Compound; Symmetry; Method; Bulk modulus B [GPa]
NaBC7; Pm; DFT-r2SCAN; 112